PET-OMat-S (machine-learned potential) run on RhCo4Ni in P3m1 finished: atomic volume = 11.6 Å3/atom
GGA-PBE run on hexagonal ZnSe in P6_3mc, #186 finished: D_calc = 5.087 g/cm^3, mean distance to the closest neighbouring atom = 2.482 angstrom, unit-cell edge length a = 4.053 angstrom, lattice parameter c = 33.11 angstrom, avg. NN distance at the Se site (4 neighbors) = 2.483 angstrom [observed: ZnSe (zincblende, F-43m): density = 5.261 g/cm³]
r²SCAN run on PbIn2ZrO6 in R32, at 4.5 GPa finished: unit-cell edge length a = 5.759 angstrom, lattice parameter c = 13.75 angstrom, D_calc = 7.874 g/cm^3, mean distance to the closest neighbouring atom = 2.080 angstrom, shortest Pb–neighbor distance in the first coordination shell = 2.362 angstrom, longest center-to-vertex distance in the Pb coordination polyhedron = 2.362 angstrom
GGA-PBEsol run on In5P2As2Sb in I-4m2 finished: D_calc = 5.343 g/cm^3, mean distance to the closest neighbouring atom = 2.619 angstrom, unit-cell edge length a = 4.319 angstrom, lattice parameter c = 30.25 angstrom, avg. NN distance at the In site (4 neighbors) = 2.638 angstrom
GGA-PBEsol run on trigonal KLiNb2Se4 in P-3m1, #164, +3% uniaxial strain along [11-20] finished: unit-cell edge length a = 3.529 angstrom, lattice parameter c = 14.71 angstrom, D_calc = 5.630 g/cm^3, mean distance to the closest neighbouring atom = 2.678 angstrom, shortest K–neighbor distance in the first coordination shell = 3.177 angstrom, longest center-to-vertex distance in the K coordination polyhedron = 3.628 angstrom
optB88-vdW run on double perovskite Cs2AgAsBr6 finished: K_0 = 28 GPa
HSE06@PBE run on trigonal CdZnS2 in P3m1, #156 finished: theoretical direct gap E_g,dir = 2.267 eV
GGA-PBE run on tetragonal CsRbCl2 in P4/mmm, #123, +1% biaxial strain in the (001) plane finished: unit-cell edge length a = 4.144 angstrom, lattice parameter c = 8.198 angstrom, D_calc = 3.413 g/cm^3, mean distance to the closest neighbouring atom = 3.553 angstrom, shortest Cl–neighbor distance in the first coordination shell = 3.531 angstrom, longest center-to-vertex distance in the Cl coordination polyhedron = 4.259 angstrom
PBE+D3(BJ) run on Pt3SSe4Te in Cm finished: avg. NN distance at the Pt site (6 neighbors) = 2.560 angstrom
GGA-PBE run on orthorhombic SrCuOS in Pmmm, #47 (remark: doubtful) finished: DOS within ~0.2 eV of E_F = 0.314 states/eV per atom
GGA-PBE run on PbCaHf2O6 in P4/mmm (remark: doubtful: it includes the strain energy of another functional's geometry) finished: formation energy from the elements = -2.95 eV atom⁻¹
PET-OMAD-S (machine-learned potential) run on hexagonal Cu2GaBSi2 in P-6m2, #187 finished: formation energy from the elements = 0.62 eV atom⁻¹